Relaxed structures from a DFT study of these cases:
- H2 adsorbed on amorphous HfO2 with 6.7 OH per nm², carrying the product of O-H* + MoCp2H2 → O-MoH(C5H5)2* + H2
- the reaction MoH(C5H5)2* + H2 → MoH2(C5H5)2* + H* (with that H on an atom that held the fragment) on amorphous HfO2 with 6.7 OH per nm², carrying the product of O-H* + MoCp2H2 → O-MoH(C5H5)2* + H2
- the reaction MoH(C5H5)2* + H2 → MoH2(C5H5)* + CpH on amorphous HfO2 with 6.7 OH per nm², carrying the product of O-H* + MoCp2H2 → O-MoH(C5H5)2* + H2

They can include metastable forms and reference structures, such as a clean host or a free molecule. Learned potentials proposed many of the starting structures, and made any amorphous part.

A slab (C10H26Hf28MoO63), relaxed in r2SCAN+rVV10 with the first 49 atoms held:
128
Lattice="11.0452 0 0 -0.3012 10.8186 0 0 0 30" pbc="T T F"
H 3.936 6.808 6
O 4.146 7.474 6.655
H 0.503 1.544 7.021
H 2.618 3.776 7.006
O 1.034 0.885 7.479
O 1.971 3.436 7.627
H 6.892 8.544 7.691
O 1.544 9.102 7.87
O 9.528 8.735 8.066
Hf 3.057 7.979 8.209
H 4.377 10.627 8.22
O 2.018 6.307 8.3
O 4.565 9.685 8.312
O 6.901 8.256 8.61
Hf -0.088 9.996 8.558
O 10.165 4.413 8.75
Hf 2.333 1.742 8.914
O 4.261 1.958 8.916
Hf 1.026 4.792 8.981
H 6.879 6.044 8.958
O 9.872 0.572 9.287
O 6.962 5.309 9.578
O 7.57 2.533 9.751
Hf 8.725 8.243 9.782
O 1.72 0.124 9.932
Hf 5.617 9.168 10.042
O 1.548 3.061 10.13
Hf 8.717 4.309 10.109
O 3.958 7.954 10.117
Hf 5.618 2.347 10.356
O 9.403 6.454 10.39
O 10.53 9.066 10.431
O 5.564 0.263 10.567
Hf 8.797 1.012 10.78
O 7.66 9.826 10.836
O 0.983 5.385 10.872
O 5.046 4.194 10.951
O 6.887 7.56 10.973
O 9.74 2.813 11.216
Hf 6.206 5.764 11.69
O 1.466 8.172 11.661
Hf 0.732 10.249 11.7
Hf -0.152 6.857 11.828
Hf 0.517 3.438 11.92
O 7.726 4.499 11.956
O 4.279 2.08 12.061
O 6.846 1.814 12.203
Hf 3.387 7.977 12.179
O 5.192 9.052 12.168
O 9.953 0.164 12.266
O 0.973 1.477 12.344
O 4.167 6.107 12.34
O 2.792 10.175 12.543
Hf 5.167 0.307 12.624
O 10.294 5.032 12.585
Hf 7.38 8.694 12.749
Hf 4.007 4.001 12.786
O 9.395 8.087 12.786
O 2.073 3.847 13.205
O 6.723 6.879 13.474
O 6.687 10.457 13.494
Hf 7.474 3.129 13.613
O 5.758 4.215 13.635
O 0.445 9.898 13.724
O 0.381 6.893 13.897
Hf 10.794 1.067 13.996
O 3.041 8.116 14.222
O 8.856 1.715 14.251
O -0.087 3.156 14.271
O 4.418 0.205 14.499
Hf 10.225 5.152 14.562
Hf 10.157 8.585 14.749
Hf 2.263 10.083 14.724
O 8.277 4.693 14.815
O 7.943 8.76 14.837
H 5.784 4.82 15.03
Hf 7.928 0.121 15.141
O 1.58 1.194 15.084
O 6.58 1.864 15.119
O 3.203 5.165 15.055
Hf 1.826 3.336 15.28
Hf 1.956 6.807 15.341
O 3.878 2.834 15.366
Hf 7.399 6.667 15.38
O 9.641 10.518 15.412
O 9.444 6.828 15.622
O 0.756 5.129 15.774
O 5.876 5.274 15.929
O 0.999 8.609 15.854
Hf 4.948 1.316 16.078
O 3.227 10.53 16.66
O 6.286 10.696 16.731
Hf 4.108 4.635 16.877
O 6.65 7.638 16.972
H 6.184 9.762 16.998
H 1.235 0.703 17.111
O 3.054 6.571 17.11
H 0.003 2.91 17.212
O 2.331 3.644 17.317
H 9.782 5.084 17.519
H 6.054 7.133 17.542
H 2.762 10.319 17.472
O 5.062 2.754 17.668
H 3.313 7.064 17.892
H 1.153 6.064 18.026
C 1.2 0.956 18.159
H 5.756 2.82 18.326
C 10.352 4.912 18.416
H 10.068 0.721 18.64
O 4.804 5.494 18.595
H 3.323 1.481 18.666
Mo 0.807 3.115 18.699
C 0.565 5.474 18.703
C 0.01 1.019 18.955
C 2.306 1.319 18.988
H 5.517 5.138 19.126
C 9.967 4.093 19.512
H 9.038 3.553 19.608
C 1.008 5.028 19.97
C 0.408 1.439 20.25
C 1.825 1.629 20.263
H 4.44 3.521 20.42
C -0.031 4.182 20.484
H 1.92 5.32 20.465
H 4.795 3.181 20.981
H 10.795 1.572 21.092
H 2.412 1.992 21.092
H -0.038 3.737 21.465

A slab (C10H24Hf28MoO63), relaxed in r2SCAN+rVV10 with the first 49 atoms held:
126
Lattice="11.0452 0 0 -0.3012 10.8186 0 0 0 30" pbc="T T F"
H 3.936 6.808 6
O 4.146 7.474 6.655
H 0.503 1.544 7.021
H 2.618 3.776 7.006
O 1.034 0.885 7.479
O 1.971 3.436 7.627
H 6.892 8.544 7.691
O 1.544 9.102 7.87
O 9.528 8.735 8.066
Hf 3.057 7.979 8.209
H 4.377 10.627 8.22
O 2.018 6.307 8.3
O 4.565 9.685 8.312
O 6.901 8.256 8.61
Hf -0.088 9.996 8.558
O 10.165 4.413 8.75
Hf 2.333 1.742 8.914
O 4.261 1.958 8.916
Hf 1.026 4.792 8.981
H 6.879 6.044 8.958
O 9.872 0.572 9.287
O 6.962 5.309 9.578
O 7.57 2.533 9.751
Hf 8.725 8.243 9.782
O 1.72 0.124 9.932
Hf 5.617 9.168 10.042
O 1.548 3.061 10.13
Hf 8.717 4.309 10.109
O 3.958 7.954 10.117
Hf 5.618 2.347 10.356
O 9.403 6.454 10.39
O 10.53 9.066 10.431
O 5.564 0.263 10.567
Hf 8.797 1.012 10.78
O 7.66 9.826 10.836
O 0.983 5.385 10.872
O 5.046 4.194 10.951
O 6.887 7.56 10.973
O 9.74 2.813 11.216
Hf 6.206 5.764 11.69
O 1.466 8.172 11.661
Hf 0.732 10.249 11.7
Hf -0.152 6.857 11.828
Hf 0.517 3.438 11.92
O 7.726 4.499 11.956
O 4.279 2.08 12.061
O 6.846 1.814 12.203
Hf 3.387 7.977 12.179
O 5.192 9.052 12.168
O 9.954 0.164 12.266
O 0.974 1.477 12.345
O 4.168 6.107 12.34
O 2.792 10.175 12.542
Hf 5.167 0.307 12.622
O 10.294 5.032 12.585
Hf 7.379 8.693 12.749
Hf 4.008 4 12.789
O 9.395 8.087 12.787
O 2.073 3.848 13.205
O 6.724 6.879 13.475
O 6.687 10.456 13.495
Hf 7.476 3.13 13.611
O 5.76 4.215 13.638
O 0.445 9.898 13.724
O 0.382 6.893 13.896
Hf 10.794 1.067 13.996
O 3.041 8.118 14.22
O 8.856 1.714 14.251
O -0.087 3.155 14.27
O 4.418 0.206 14.497
Hf 10.228 5.152 14.562
Hf 10.158 8.585 14.749
Hf 2.263 10.084 14.724
O 8.279 4.692 14.817
O 7.943 8.759 14.838
H 5.788 4.82 15.034
Hf 7.928 0.119 15.141
O 1.577 1.193 15.089
O 6.582 1.866 15.121
O 3.206 5.168 15.051
Hf 1.827 3.334 15.277
Hf 1.958 6.807 15.337
O 3.875 2.832 15.353
Hf 7.402 6.666 15.382
O 9.641 10.517 15.412
O 9.447 6.828 15.621
O 0.758 5.126 15.774
O 5.881 5.274 15.934
O 0.999 8.609 15.853
Hf 4.946 1.32 16.073
O 3.228 10.53 16.657
O 6.285 10.699 16.731
Hf 4.109 4.641 16.877
O 6.665 7.633 16.981
H 6.182 9.767 17.003
H 1.208 0.675 17.149
O 3.069 6.585 17.097
H 0.02 2.886 17.239
O 2.341 3.643 17.313
H 9.787 5.057 17.522
H 2.768 10.31 17.47
H 6.086 7.126 17.567
O 5.089 2.768 17.662
H 3.303 7.059 17.898
H 1.149 6.068 18.005
C 1.214 0.951 18.192
H 5.895 2.875 18.172
C 10.363 4.903 18.418
H 3.353 1.492 18.601
O 4.766 5.484 18.614
Mo 0.833 3.124 18.715
C 0.572 5.48 18.693
H 10.106 0.721 18.77
C 0.058 1.032 19.035
C 2.351 1.333 18.964
H 5.331 5.026 19.237
C 9.992 4.093 19.526
H 9.069 3.548 19.636
C 1.026 5.054 19.961
C 0.511 1.483 20.303
C 1.928 1.675 20.252
H 1.941 5.357 20.444
C -0.002 4.205 20.492
H 2.553 2.05 21.047
H 10.935 1.624 21.172
H -0.002 3.777 21.479

A slab (C10H24Hf28MoO63), relaxed in r2SCAN+rVV10 with the first 49 atoms held:
126
Lattice="11.0452 0 0 -0.3012 10.8186 0 0 0 30" pbc="T T F"
H 3.936 6.808 6
O 4.146 7.474 6.655
H 0.503 1.544 7.021
H 2.618 3.776 7.006
O 1.034 0.885 7.479
O 1.971 3.436 7.627
H 6.892 8.544 7.691
O 1.544 9.102 7.87
O 9.528 8.735 8.066
Hf 3.057 7.979 8.209
H 4.377 10.627 8.22
O 2.018 6.307 8.3
O 4.565 9.685 8.312
O 6.901 8.256 8.61
Hf -0.088 9.996 8.558
O 10.165 4.413 8.75
Hf 2.333 1.742 8.914
O 4.261 1.958 8.916
Hf 1.026 4.792 8.981
H 6.879 6.044 8.958
O 9.872 0.572 9.287
O 6.962 5.309 9.578
O 7.57 2.533 9.751
Hf 8.725 8.243 9.782
O 1.72 0.124 9.932
Hf 5.617 9.168 10.042
O 1.548 3.061 10.13
Hf 8.717 4.309 10.109
O 3.958 7.954 10.117
Hf 5.618 2.347 10.356
O 9.403 6.454 10.39
O 10.53 9.066 10.431
O 5.564 0.263 10.567
Hf 8.797 1.012 10.78
O 7.66 9.826 10.836
O 0.983 5.385 10.872
O 5.046 4.194 10.951
O 6.887 7.56 10.973
O 9.74 2.813 11.216
Hf 6.206 5.764 11.69
O 1.466 8.172 11.661
Hf 0.732 10.249 11.7
Hf -0.152 6.857 11.828
Hf 0.517 3.438 11.92
O 7.726 4.499 11.956
O 4.279 2.08 12.061
O 6.846 1.814 12.203
Hf 3.387 7.977 12.179
O 5.192 9.052 12.168
O 9.954 0.164 12.266
O 0.974 1.478 12.346
O 4.167 6.107 12.34
O 2.792 10.176 12.542
Hf 5.166 0.307 12.622
O 10.294 5.032 12.585
Hf 7.379 8.693 12.75
Hf 4.008 4 12.789
O 9.395 8.087 12.787
O 2.073 3.849 13.204
O 6.723 6.879 13.475
O 6.687 10.457 13.495
Hf 7.476 3.13 13.611
O 5.76 4.216 13.637
O 0.445 9.898 13.724
O 0.382 6.893 13.896
Hf 10.794 1.067 13.996
O 3.041 8.118 14.22
O 8.856 1.715 14.251
O -0.087 3.156 14.272
O 4.418 0.204 14.498
Hf 10.227 5.153 14.563
Hf 10.157 8.585 14.749
Hf 2.263 10.084 14.725
O 8.279 4.693 14.816
O 7.942 8.759 14.838
H 5.787 4.819 15.033
Hf 7.928 0.12 15.141
O 1.577 1.194 15.088
O 6.581 1.866 15.121
O 3.205 5.167 15.051
Hf 1.827 3.336 15.275
Hf 1.959 6.808 15.338
O 3.876 2.832 15.351
Hf 7.402 6.666 15.382
O 9.641 10.517 15.411
O 9.447 6.828 15.622
O 0.759 5.127 15.775
O 5.88 5.273 15.933
O 1 8.609 15.853
Hf 4.945 1.32 16.073
O 3.227 10.533 16.659
O 6.285 10.7 16.731
Hf 4.109 4.639 16.876
O 6.666 7.632 16.981
H 6.182 9.768 17.004
H 1.229 0.697 17.137
O 3.074 6.585 17.095
H 0.007 2.907 17.243
O 2.341 3.639 17.311
H 9.792 5.078 17.537
H 2.765 10.318 17.472
H 6.088 7.125 17.568
O 5.087 2.766 17.664
H 3.308 7.059 17.896
H 1.164 6.068 18.013
C 1.218 0.96 18.184
H 5.894 2.872 18.172
C 10.371 4.915 18.43
H 3.352 1.491 18.638
O 4.768 5.483 18.613
H 10.099 0.726 18.72
Mo 0.831 3.125 18.715
C 0.585 5.482 18.701
C 0.047 1.03 19.007
C 2.343 1.332 18.982
H 5.331 5.02 19.235
C 9.998 4.105 19.536
H 9.071 3.567 19.648
C 1.041 5.049 19.966
C 0.477 1.466 20.288
C 1.894 1.656 20.265
H 1.96 5.345 20.447
C 0.01 4.204 20.498
H 10.884 1.603 21.145
H 2.503 2.021 21.078
H 0.013 3.768 21.483

A slab (C10H26Hf28MoO63), relaxed in r2SCAN+rVV10 with the first 49 atoms held:
128
Lattice="11.0452 0 0 -0.3012 10.8186 0 0 0 30" pbc="T T F"
H 3.936 6.808 6
O 4.146 7.474 6.655
H 0.503 1.544 7.021
H 2.618 3.776 7.006
O 1.034 0.885 7.479
O 1.971 3.436 7.627
H 6.892 8.544 7.691
O 1.544 9.102 7.87
O 9.528 8.735 8.066
Hf 3.057 7.979 8.209
H 4.377 10.627 8.22
O 2.018 6.307 8.3
O 4.565 9.685 8.312
O 6.901 8.256 8.61
Hf -0.088 9.996 8.558
O 10.165 4.413 8.75
Hf 2.333 1.742 8.914
O 4.261 1.958 8.916
Hf 1.026 4.792 8.981
H 6.879 6.044 8.958
O 9.872 0.572 9.287
O 6.962 5.309 9.578
O 7.57 2.533 9.751
Hf 8.725 8.243 9.782
O 1.72 0.124 9.932
Hf 5.617 9.168 10.042
O 1.548 3.061 10.13
Hf 8.717 4.309 10.109
O 3.958 7.954 10.117
Hf 5.618 2.347 10.356
O 9.403 6.454 10.39
O 10.53 9.066 10.431
O 5.564 0.263 10.567
Hf 8.797 1.012 10.78
O 7.66 9.826 10.836
O 0.983 5.385 10.872
O 5.046 4.194 10.951
O 6.887 7.56 10.973
O 9.74 2.813 11.216
Hf 6.206 5.764 11.69
O 1.466 8.172 11.661
Hf 0.732 10.249 11.7
Hf -0.152 6.857 11.828
Hf 0.517 3.438 11.92
O 7.726 4.499 11.956
O 4.279 2.08 12.061
O 6.846 1.814 12.203
Hf 3.387 7.977 12.179
O 5.192 9.052 12.168
O 9.969 0.16 12.246
O 0.987 1.477 12.337
O 4.173 6.113 12.33
O 2.801 10.167 12.547
Hf 5.172 0.303 12.636
O 10.288 5.04 12.582
Hf 4.022 4 12.768
O 9.395 8.089 12.789
Hf 7.371 8.709 12.764
O 2.085 3.878 13.168
O 6.728 6.889 13.473
O 6.683 10.465 13.545
Hf 7.478 3.126 13.609
O 5.77 4.242 13.609
O 0.454 9.894 13.719
O 0.386 6.866 13.912
Hf 10.779 1.061 13.974
O 8.849 1.716 14.227
O -0.079 3.155 14.196
O 3.014 8.107 14.245
O 4.405 0.195 14.513
Hf 10.22 5.139 14.564
Hf 10.151 8.578 14.732
Hf 2.252 10.073 14.736
O 8.277 4.693 14.807
H 5.792 4.858 14.928
O 7.94 8.752 14.859
O 3.195 5.216 15.022
O 1.561 1.218 15.066
O 6.572 1.898 15.144
Hf 7.931 0.164 15.207
Hf 1.841 3.313 15.166
O 3.882 2.867 15.291
O 9.64 10.499 15.346
Hf 7.417 6.691 15.383
Hf 1.916 6.801 15.379
O 9.461 6.823 15.625
O 0.736 5.052 15.813
O 5.878 5.293 15.851
O 0.98 8.618 15.859
Hf 4.913 1.324 16.084
O 3.115 10.647 16.693
O 6.158 10.657 16.679
Hf 4.163 4.678 16.797
H 6.048 9.724 16.938
H 0.747 0.462 17.012
O 6.652 7.616 16.987
H 10.517 2.544 17.085
H 7.455 3.384 17.064
H 8.788 1.308 17.24
O 2.333 3.585 17.248
O 2.936 6.456 17.187
H 9.644 4.903 17.363
H 2.554 10.613 17.473
O 4.965 2.796 17.619
H 1.613 4.111 17.616
H 6.061 7.1 17.558
H 9.386 9.832 17.813
C 0.311 0.478 17.998
C 8.028 3.485 17.973
H 3.159 6.934 17.989
C 9.189 4.284 18.119
C 9.934 10.536 18.418
Mo 9.727 2.016 18.489
H 5.413 2.868 18.462
O 4.933 5.52 18.481
H 5.725 5.183 18.908
C 0.738 1.301 19.09
H 1.597 1.953 19.086
C 7.769 2.833 19.226
C 9.687 4.132 19.43
H 6.958 2.163 19.464
C 9.923 0.07 19.746
H 10.559 4.622 19.836
C 8.809 3.241 20.124
C 10.881 1.044 20.169
H 8.804 10.494 20.329
H 10.925 1.498 21.147
H 8.898 2.944 21.156

A slab (C10H26Hf28MoO63), relaxed in r2SCAN+rVV10 with the first 49 atoms held:
128
Lattice="11.0452 0 0 -0.3012 10.8186 0 0 0 30" pbc="T T F"
H 3.936 6.808 6
O 4.146 7.474 6.655
H 0.503 1.544 7.021
H 2.618 3.776 7.006
O 1.034 0.885 7.479
O 1.971 3.436 7.627
H 6.892 8.544 7.691
O 1.544 9.102 7.87
O 9.528 8.735 8.066
Hf 3.057 7.979 8.209
H 4.377 10.627 8.22
O 2.018 6.307 8.3
O 4.565 9.685 8.312
O 6.901 8.256 8.61
Hf -0.088 9.996 8.558
O 10.165 4.413 8.75
Hf 2.333 1.742 8.914
O 4.261 1.958 8.916
Hf 1.026 4.792 8.981
H 6.879 6.044 8.958
O 9.872 0.572 9.287
O 6.962 5.309 9.578
O 7.57 2.533 9.751
Hf 8.725 8.243 9.782
O 1.72 0.124 9.932
Hf 5.617 9.168 10.042
O 1.548 3.061 10.13
Hf 8.717 4.309 10.109
O 3.958 7.954 10.117
Hf 5.618 2.347 10.356
O 9.403 6.454 10.39
O 10.53 9.066 10.431
O 5.564 0.263 10.567
Hf 8.797 1.012 10.78
O 7.66 9.826 10.836
O 0.983 5.385 10.872
O 5.046 4.194 10.951
O 6.887 7.56 10.973
O 9.74 2.813 11.216
Hf 6.206 5.764 11.69
O 1.466 8.172 11.661
Hf 0.732 10.249 11.7
Hf -0.152 6.857 11.828
Hf 0.517 3.438 11.92
O 7.726 4.499 11.956
O 4.279 2.08 12.061
O 6.846 1.814 12.203
Hf 3.387 7.977 12.179
O 5.192 9.052 12.168
O 9.966 0.183 12.264
O 1.001 1.494 12.361
O 4.18 6.127 12.35
Hf 5.165 0.303 12.627
O 10.286 5.045 12.598
O 2.782 10.186 12.555
Hf 7.381 8.698 12.746
Hf 4.039 3.95 12.823
O 9.405 8.105 12.792
O 2.067 4.018 13.155
O 6.748 6.896 13.478
O 6.702 10.472 13.48
Hf 7.482 3.159 13.589
O 5.809 4.316 13.608
O 0.44 9.915 13.733
O 0.378 6.893 13.923
Hf 10.783 1.072 14.002
O -0.059 3.162 14.217
O 3.003 8.112 14.244
O 8.854 1.749 14.291
O 4.469 0.069 14.525
Hf 10.232 5.165 14.578
Hf 2.251 10.075 14.744
O 3.867 2.779 14.784
O 8.291 4.701 14.832
Hf 10.138 8.613 14.75
O 7.938 8.777 14.841
O 6.53 1.908 15.045
H 5.77 4.888 15
Hf 7.887 0.151 15.145
O 1.549 1.23 15.112
Hf 1.884 3.336 15.123
O 3.237 5.242 15.156
Hf 7.422 6.706 15.39
Hf 1.904 6.826 15.378
O 9.61 10.535 15.405
O 9.466 6.85 15.626
O 0.78 5.051 15.788
Hf 4.827 1.456 15.932
O 5.864 5.338 15.91
O 0.988 8.643 15.87
H 9.703 2.98 16.545
O 6.495 0.014 16.699
O 3.122 10.728 16.684
Hf 4.142 4.87 16.944
O 6.681 7.67 16.975
H 6.047 9.924 17.013
O 2.62 3.379 17.132
O 2.864 6.591 17.242
O 5.239 3.018 17.387
H 6.189 3.19 17.369
H 2.499 10.76 17.414
C 9.926 2.981 17.607
H 6.081 7.201 17.577
H 1.506 1.364 17.732
H 0.072 4.825 17.879
H 2.969 7.108 18.043
H 0.835 1.419 18.162
H 8.842 1.148 18.284
C 10.736 3.9 18.287
C 9.442 2.014 18.53
O 4.939 5.79 18.573
Mo 1.869 2.9 18.936
H 5.716 5.439 19.015
H 3.886 0.748 19.104
H 2.196 4.53 19.208
C 3.344 1.443 19.726
H 4.635 3.269 19.705
C 10.811 3.485 19.657
C 9.983 2.302 19.767
C 3.764 2.76 20.08
H 1.522 0.287 20.384
C 2.116 1.185 20.444
H -0.075 4.18 20.472
H 9.848 1.719 20.668
C 2.815 3.289 21.016
C 1.843 2.3 21.261
H 2.86 4.268 21.465
H 0.973 2.416 21.888

A slab (C10H26Hf28MoO63), relaxed in r2SCAN+rVV10 with the first 49 atoms held:
128
Lattice="11.0452 0 0 -0.3012 10.8186 0 0 0 30" pbc="T T F"
H 3.936 6.808 6
O 4.146 7.474 6.655
H 0.503 1.544 7.021
H 2.618 3.776 7.006
O 1.034 0.885 7.479
O 1.971 3.436 7.627
H 6.892 8.544 7.691
O 1.544 9.102 7.87
O 9.528 8.735 8.066
Hf 3.057 7.979 8.209
H 4.377 10.627 8.22
O 2.018 6.307 8.3
O 4.565 9.685 8.312
O 6.901 8.256 8.61
Hf -0.088 9.996 8.558
O 10.165 4.413 8.75
Hf 2.333 1.742 8.914
O 4.261 1.958 8.916
Hf 1.026 4.792 8.981
H 6.879 6.044 8.958
O 9.872 0.572 9.287
O 6.962 5.309 9.578
O 7.57 2.533 9.751
Hf 8.725 8.243 9.782
O 1.72 0.124 9.932
Hf 5.617 9.168 10.042
O 1.548 3.061 10.13
Hf 8.717 4.309 10.109
O 3.958 7.954 10.117
Hf 5.618 2.347 10.356
O 9.403 6.454 10.39
O 10.53 9.066 10.431
O 5.564 0.263 10.567
Hf 8.797 1.012 10.78
O 7.66 9.826 10.836
O 0.983 5.385 10.872
O 5.046 4.194 10.951
O 6.887 7.56 10.973
O 9.74 2.813 11.216
Hf 6.206 5.764 11.69
O 1.466 8.172 11.661
Hf 0.732 10.249 11.7
Hf -0.152 6.857 11.828
Hf 0.517 3.438 11.92
O 7.726 4.499 11.956
O 4.279 2.08 12.061
O 6.846 1.814 12.203
Hf 3.387 7.977 12.179
O 5.192 9.052 12.168
O 9.953 0.164 12.267
O 0.973 1.477 12.345
O 4.167 6.107 12.34
O 2.792 10.176 12.542
Hf 5.167 0.307 12.622
O 10.293 5.032 12.584
Hf 7.379 8.694 12.749
Hf 4.008 3.999 12.791
O 9.394 8.087 12.786
O 2.072 3.849 13.204
O 6.724 6.879 13.476
O 6.686 10.456 13.496
Hf 7.476 3.13 13.611
O 5.761 4.216 13.637
O 0.445 9.897 13.725
O 0.381 6.893 13.895
Hf 10.793 1.066 13.996
O 3.041 8.12 14.22
O 8.855 1.714 14.252
O -0.089 3.155 14.269
O 4.418 0.206 14.497
Hf 10.227 5.152 14.561
Hf 10.156 8.584 14.748
Hf 2.263 10.086 14.725
O 8.279 4.692 14.817
O 7.943 8.759 14.838
H 5.788 4.819 15.034
O 3.208 5.169 15.048
Hf 7.928 0.12 15.142
O 1.577 1.193 15.086
O 6.581 1.867 15.122
O 3.873 2.831 15.348
Hf 1.826 3.334 15.277
Hf 1.961 6.805 15.333
Hf 7.402 6.665 15.382
O 9.641 10.517 15.412
O 9.447 6.827 15.621
O 0.76 5.127 15.771
O 5.882 5.272 15.934
O 0.998 8.607 15.857
Hf 4.945 1.321 16.073
O 3.227 10.536 16.659
O 6.285 10.7 16.731
Hf 4.109 4.642 16.877
O 6.667 7.632 16.981
H 6.181 9.769 17.005
H 1.2 0.682 17.133
O 3.074 6.589 17.091
H 0.018 2.906 17.217
O 2.343 3.642 17.311
H 9.798 5.089 17.51
H 2.782 10.303 17.477
H 6.09 7.127 17.571
O 5.088 2.77 17.662
H 3.283 7.065 17.898
H 1.171 6.066 18.007
C 1.196 0.959 18.176
H 5.905 2.88 18.154
H 1.329 8.717 18.338
C 10.368 4.924 18.408
H 3.335 1.481 18.61
O 4.763 5.48 18.617
H 10.081 0.736 18.732
Mo 0.822 3.13 18.703
C 0.582 5.485 18.69
C 0.032 1.041 19.007
C 2.327 1.329 18.962
H 1.545 8.764 19.053
H 5.306 5.004 19.247
C 9.982 4.114 19.51
H 9.051 3.58 19.612
C 1.024 5.05 19.961
C 1.893 1.666 20.246
C 0.475 1.482 20.283
C -0.016 4.21 20.482
H 1.938 5.344 20.451
H 2.511 2.036 21.049
H 10.89 1.623 21.145
H -0.027 3.777 21.467

A slab (C10H26Hf28MoO63), relaxed in r2SCAN+rVV10 with the first 49 atoms held:
128
Lattice="11.0452 0 0 -0.3012 10.8186 0 0 0 30" pbc="T T F"
H 3.936 6.808 6
O 4.146 7.474 6.655
H 0.503 1.544 7.021
H 2.618 3.776 7.006
O 1.034 0.885 7.479
O 1.971 3.436 7.627
H 6.892 8.544 7.691
O 1.544 9.102 7.87
O 9.528 8.735 8.066
Hf 3.057 7.979 8.209
H 4.377 10.627 8.22
O 2.018 6.307 8.3
O 4.565 9.685 8.312
O 6.901 8.256 8.61
Hf -0.088 9.996 8.558
O 10.165 4.413 8.75
Hf 2.333 1.742 8.914
O 4.261 1.958 8.916
Hf 1.026 4.792 8.981
H 6.879 6.044 8.958
O 9.872 0.572 9.287
O 6.962 5.309 9.578
O 7.57 2.533 9.751
Hf 8.725 8.243 9.782
O 1.72 0.124 9.932
Hf 5.617 9.168 10.042
O 1.548 3.061 10.13
Hf 8.717 4.309 10.109
O 3.958 7.954 10.117
Hf 5.618 2.347 10.356
O 9.403 6.454 10.39
O 10.53 9.066 10.431
O 5.564 0.263 10.567
Hf 8.797 1.012 10.78
O 7.66 9.826 10.836
O 0.983 5.385 10.872
O 5.046 4.194 10.951
O 6.887 7.56 10.973
O 9.74 2.813 11.216
Hf 6.206 5.764 11.69
O 1.466 8.172 11.661
Hf 0.732 10.249 11.7
Hf -0.152 6.857 11.828
Hf 0.517 3.438 11.92
O 7.726 4.499 11.956
O 4.279 2.08 12.061
O 6.846 1.814 12.203
Hf 3.387 7.977 12.179
O 5.192 9.052 12.168
O 9.955 0.165 12.265
O 0.974 1.479 12.347
O 4.167 6.107 12.34
O 2.791 10.175 12.542
Hf 5.168 0.307 12.623
O 10.295 5.032 12.588
Hf 4.008 4 12.79
O 9.396 8.087 12.787
Hf 7.38 8.694 12.75
O 2.072 3.849 13.205
O 6.725 6.879 13.475
O 6.687 10.457 13.497
Hf 7.478 3.131 13.606
O 5.762 4.218 13.634
O 0.444 9.898 13.725
O 0.383 6.892 13.897
Hf 10.794 1.067 13.998
O 8.855 1.715 14.246
O 3.041 8.118 14.22
O -0.087 3.155 14.279
O 4.417 0.203 14.496
Hf 10.23 5.152 14.566
Hf 2.262 10.084 14.725
O 8.281 4.691 14.815
Hf 10.158 8.585 14.75
O 7.945 8.76 14.839
H 5.793 4.817 15.029
Hf 7.93 0.122 15.143
O 1.577 1.194 15.091
O 6.578 1.868 15.116
O 3.207 5.167 15.05
O 3.877 2.832 15.347
Hf 1.83 3.336 15.277
Hf 1.961 6.808 15.338
Hf 7.405 6.666 15.382
O 9.642 10.518 15.412
O 9.449 6.827 15.623
O 0.761 5.127 15.78
O 5.888 5.269 15.931
O 1 8.608 15.854
Hf 4.945 1.318 16.071
O 3.226 10.532 16.658
O 6.278 10.695 16.724
Hf 4.117 4.64 16.875
H 8.09 2.706 17.028
O 6.662 7.632 16.978
H 6.173 9.763 16.993
O 3.084 6.588 17.092
H 1.222 0.697 17.156
H 0.029 2.917 17.265
O 2.353 3.641 17.313
H 8.661 2.539 17.482
H 2.764 10.316 17.471
H 9.806 5.08 17.574
H 6.086 7.123 17.566
O 5.097 2.766 17.658
H 3.32 7.065 17.89
H 1.186 6.069 18.01
C 1.227 0.966 18.201
H 5.902 2.862 18.172
C 10.396 4.925 18.462
H 3.37 1.489 18.623
O 4.778 5.484 18.611
Mo 0.857 3.134 18.733
C 0.616 5.49 18.711
H 10.116 0.74 18.773
C 0.069 1.045 19.042
C 2.365 1.335 18.981
H 5.351 5.023 19.224
C 10.038 4.125 19.58
H 9.11 3.591 19.711
C 1.091 5.064 19.972
C 0.52 1.484 20.315
C 1.938 1.666 20.269
H 2.018 5.36 20.436
C 0.064 4.227 20.525
H 2.561 2.033 21.07
H 10.94 1.626 21.18
H 0.081 3.796 21.511
